formula, case, functional, remark, "lg(r_net / s⁻¹) per site, competing pathways excluded, T = 250 °C", "lg(r_net / s⁻¹) per site, competing pathways excluded, T = 400 °C", "lg(r_net / s⁻¹) per site, competing pathways excluded, T = 550 °C"
amorphous SiO2 with 4.1 OH/nm², "reaction [C7H17NO2Si]H* + MoO2Cl2 → [C7H17NO2Si]MoO2Cl* + HCl at a full inhibitor layer of (3-aminopropyl)triethoxysilane (bound by APTES + H* → SiC7H18NO2* + C2H6O; 1.4 per nm²), less one molecule per cell,, 1.45 nm² cell, gas at 10 Pa", transition-state theory on optB88-vdW//r2SCAN+rVV10, not checked against measurements; one patch of a glass that a learned potential made; the slab has a lower form; with estimated vibrations, -0.6, -0.5, -0.4